Simulation summary

compound, space group, case, functional, surface energy σ [J/m²], observed
tetragonal LiNi₄Cd₈, I4/mmm, "(001)-oriented surface, spin-restricted", DFT (r2SCAN), 1.0, -
tetragonal Rb₂LaNb₂O₇Cl, P4/mmm, (001)-oriented surface, DFT (r2SCAN), 0.3, -
orthorhombic YNi₄Si, Cmmm, "(201)-oriented surface, spin-restricted", DFT (r2SCAN), 2.0, -
tetragonal ZrCuGeAs, P4/nmm, (111)-oriented surface, DFT (r2SCAN), 1.4, -
tetragonal TcCoIn, I4mm, (110)-oriented surface, DFT (r2SCAN), 1.5, -
monoclinic Fe₈Co₂Ga, C2/m, (201)-oriented surface, DFT (r2SCAN), 2.4, -
Zr2Ga3, Fdd2, (101) surface, DFT (r2SCAN), 1.7, -
YTaN2, Pnma, (110) surface, DFT (r2SCAN), 1.8, -
tetragonal BaIrGa₆, P4/mmm, (113)-oriented surface, DFT (r2SCAN), 1.0, -
monoclinic double perovskite Sr₂YNbO₆, -, (001)-oriented surface, DFT (r2SCAN), 1.1, -
tetragonal SiO₂, I4̄2d, (100)-oriented surface, DFT (r2SCAN), 1.3, SiO2 (phase not stated): mean surface energy 0.287 J/m² (surface free energy in vacuo)
monoclinic Cd₂Ge₂As₃N, C2, (110)-oriented surface, DFT (r2SCAN), 0.7, -
orthorhombic LuFe₄Ge₂, Pnnm, (110)-oriented surface, DFT (r2SCAN), 1.6, -
orthorhombic ScFe₆Ga₆, Immm, (001)-oriented surface, DFT (r2SCAN), 1.7, -
hexagonal La₅Si₃, P6₃/mcm, (112̄2)-oriented surface, DFT (r2SCAN), 0.9, -
tetragonal Cu₃GeTe₄, I4̄2m, (102)-oriented surface, r2SCAN+rVV10, 0.6, -